transition-state theory on r2SCAN+rVV10 (no better than guessing on published processes) predicts that the initial uptake of trimethylgallium after the inhibitor aniline (100 Pa; a full layer wherever it stays) on bare molybdenum(110) versus amorphous Al2O3, OH coverage 7.2 nm⁻² (at 10 Pa precursor) (remark: this method missed its lab check on sticking probabilities; first steps on ideal surfaces, not a film's selectivity; one patch of a glass that a learned potential made; the slab has a lower form; this approach missed its lab check on selectivity) has a decadic logarithm of the uptake rate ratio r(Mo(110))/r(Al2O3) at 150 °C of -14.6.